DFT results

MgBeSn2P4 in I-4 / derived from AMSET without the carriers' screening of phonons (r2SCAN's bands fitted to HSE06's, with spin-orbit coupling), and from the phonons' Boltzmann equation (r2SCAN+rVV10) / ZT_max (n-type, T = 600 K, κ$_{ph}$ scaled from 300 K): 0.21
α-NbO(PO$_4$) / DFT (r2SCAN) / magnetization M: 0.0 μB/atom
tetragonal CuGa$_2$AsTe$_2$ in I-4m2, temperature: 300, mass of: Te, mass: 79.0 / Boltzmann equation in r2SCAN, with Te's mass set to 79 / coherence fraction κ$_C$/(κ$_P$ + κ$_C$) at 300 K from r2SCAN BTE calculations with one element's mass modified: 0.96 % / relative weight of four-phonon processes in the scattering of heat-conducting phonons at 300 K after changing the mass of one atomic species (r2SCAN Boltzmann transport): 10.4 % / phonon mean free path at 50% cumulative lattice thermal conductivity at 300 K (BTE, r2SCAN, one element's mass changed): 172.3 nm / κ$_L$ along a at 300 K (BTE, r2SCAN, one element's mass modified): 14.81 W/m-K / b-axis lattice thermal conductivity at 300 K (BTE, r2SCAN) with the atomic mass of one element changed: 14.81 W/m-K / c-axis lattice thermal conductivity at 300 K from the Boltzmann transport equation in r2SCAN with the atomic mass of one element altered: 10.03 W/m-K
Ag6CuF12 in R-3 / DFT (r2SCAN) / formation enthalpy: -1.4 eV/atom
triclinic Ag$_5$Au$_4$Zn$_2$ intermetallic in P-1, (1-12) facet / DFT (r2SCAN) / γ$_{surf}$: 0.9 J m-2
KSnIO6 in P312 / hybrid DFT (HSE06) / volume per atom: 16 Å^3/atom
chalcopyrite AgAlS2 in I-42d / r2SCAN+rVV10 / formation enthalpy: -0.9 eV/atom
monoclinic Sm$_2$Dy$_3$Ga$_4$ intermetallic in P2$_1$/c / DFT (r2SCAN) / shear elastic modulus: 35 GPa / modulus of elasticity: 89 GPa
tetragonal CdGa$_4$As$_4$S in I-4 / r2SCAN+rVV10 / volume per atom: 23 Å^3/atom
tetragonal PaRhAl$_5$ intermetallic in P4/mmm, (101) facet / DFT (r2SCAN) / γ$_{surf}$: 1.9 J m-2
rhombohedral strontium aluminum oxide Sr$_3$Al$_2$O$_6$ in R-3m / DD-RSH-CAM with spin-orbit coupling / theoretical DD-RSH-CAM minimum direct gap minus fundamental gap: 0.02 eV
tetragonal Zr$_4$NiCu intermetallic in I422, (310) facet, spin-unpolarized / DFT (r2SCAN) / work function φ: 3.7 eV
trigonal RbGeIO$_6$ in P312 / Boltzmann equation in r2SCAN / Wigner coherence term as a fraction of the total lattice thermal conductivity at 300 K (r2SCAN, Boltzmann transport): 2.02 % / lattice thermal conductivity anisotropy ratio κ$_{max}$/κ$_{min}$ at 300 K (BTE, r2SCAN): 6.10 / lowest directional κ$_L$ at 300 K (r2SCAN, phonon BTE): 1.41 W/m-K / mean fractional phonon linewidth at T = 300 K from r²SCAN Boltzmann transport calculations: 1.26 % / average lattice thermal conductivity at 300 K (r2SCAN): 6.2 W/m-K
tetragonal zirconium telluride ZrTe$_4$ in P4/mcc / DFT (r2SCAN) / bulk elastic modulus: 28 GPa
monoclinic tungsten oxide W$_{17}$O$_{47}$ in P2/m / DFT (r2SCAN) / bulk elastic modulus: 187 GPa
orthorhombic strontium vanadium oxide SrV$_2$O$_6$ in Pnma / DFT (r2SCAN) / bulk elastic modulus: 84 GPa